First-principles data

Within r²SCAN, the (100) surface of Sc2Ni2Sn [P4/mbm] (10.7 Å film) is found to have a workfunction of 3.2 eV.
Within r²SCAN, a neutral O interstitial defect in ordered Ge0.25Si0.75 [P-4m2, tetragonal] (supercell size: 32 atoms, chemical potential limit: Ge-rich) (remark: doubtful: it includes the strain energy of another functional's geometry) is found to have an E_form of -2.8 eV.
Within MACE-MPA-0 (machine-learned potential), a neutral vacancy on the In sublattice (next to 1 P and 3 Sb) in ordered InP0.5Sb0.5 [R3m, rhombohedral] (32-atom cell, μi = μi(pure element)) is found to have an E_form of 1.3 eV.
the calcium bismuth oxide Ca4Bi2O [I4/mmm, tetragonal] was studied in PBEsol+D3(BJ), where its directionally averaged hole effective mass (harmonic mean) equals 0.167 m0.
Within PBEsol, a neutral V-on-Ir antisite (site 1 of 2) in VIr3 [I4/mmm] (32-atom cell) is found to have a density of states within about 0.4 eV of the Fermi energy of 0.795 states/eV per atom.
The neutral N self-interstitial in Zr4CN3 [Pmmm, orthorhombic] (32-atom host supercell) was studied in LDA, where its density of states within about 0.4 eV of the Fermi energy equals 0.279 states/eV per atom.
Within PBEsol, Fe-site Mn (site 2 of 3) in intermetallic Fe5PtNi4 [P4/mmm, tetragonal] (20% Mn doping) is found to have a lattice parameter a of 2.565 Å, a c-axis length of 17.49 Å, a mean dopant-site bond length (CN = 12) of 2.523 Å and a per-atom volume change ΔV/V0 of 1.070 %.
Within PBE, the (110) surface of Sc2InAl2N5 [C2/m] (8.8 Å film) is found to have a theoretical smallest valence-to-conduction band gap at the same k-point of 0.627 eV.
A neutral vacancy on the O sublattice (next to 2 As and 1 Ni) in NiAs2O4 [P4_2/mbc, tetragonal] (28-atom host supercell) was studied in WC, where its M_tot per cell equals 8 μ_B and its largest single-site spin moment (m_max) equals 1.576 μ_B.
Within PET-OMAD-S+D3(BJ) (machine-learned potential), a neutral Cd vacancy in MgCdGe2As4 [I-4] (32-atom cell, from the pure elements) is found to have an E_form of 1.5 eV.
Within r²SCAN+rVV10, palladium(II) selenide [P-3m1, trigonal] is found to have a density of states within about 0.4 eV of the Fermi energy of 0.513 states/eV per atom.
Within PET-OMat-S (machine-learned potential), ordered In0.5Ga0.5Sb [Cm, monoclinic] is found to have a K0 of 45 GPa.